trigonal scandium niobium indium carbide ScNbInC (space group P-3m1, trigonal) by PBEsol+DMFT => largest screened d-shell local moment in the paramagnetic phase 0.107 Bohr magnetons, largest instantaneous d-shell magnetic moment 1.702 Bohr magnetons, mass enhancement m*/m 1.050